Simulation summary

With PBEsol+U+SOC, we obtain for N1 Nd3 Si1 in Pm-3m, No. 221 a magnetization M of 1.88 Bohr magnetons per atom.
With PBEsol+SOC, we obtain for VMo3Ru4 in P-6m2 a magnetization M of 0.09 Bohr magnetons per atom.
Calculations on Cu2 Ge1 Pr2 Sn1 in P-6m2, No. 187 with r²SCAN yield a magnetization M of 0.77 Bohr magnetons per atom.
Calculations on Fe2 Mn1 Zn4 in R-3m, No. 166 with GAM yield a magnetization M of 1.31 Bohr magnetons per atom.
Calculations on Ir2 Mn1 in Cmmm, No. 65 (uniaxial strain ε = +1.2% along [010]) with r2SCAN+rVV10 yield a magnetization M of 0.92 Bohr magnetons per atom.
With BLYP, we obtain for V1 Zn3 in Fmmm, No. 69 a magnetization M of 0.56 Bohr magnetons per atom.
Calculations on Au1 Cr1 S2 in R-3m, No. 166 (under biaxial strain of +2% in the (10-10) plane, other dimensions fixed) with HSE yield a magnetization M of 0.00 Bohr magnetons per atom.
With HSEsol, we obtain for VNi2Si2 in I4/mmm a magnetization M of 0.21 Bohr magnetons per atom.
Calculations on Al2 Fe1 Rh3 in P4/mmm, No. 123 with LDA yield a magnetization M of 0.67 Bohr magnetons per atom.
With optB86b-vdW, we obtain for Ce1 Rb1 S2 in R-3m, No. 166 (uniaxial strain ε = +2.4% along [1-100]) a magnetization M of 0.25 Bohr magnetons per atom.
Calculations on Cd3 Mn1 Se4 in P-42m, No. 111 (in the unit cell of MnHg3Se4) with r2SCAN+rVV10 yield a magnetization M of 0.00 Bohr magnetons per atom.
Calculations on Au1 F6 Fe1 in R-3, No. 148 (-0.8% equibiaxial strain in (10-10)) with GGA-PBEsol yield a magnetization M of 0.38 Bohr magnetons per atom.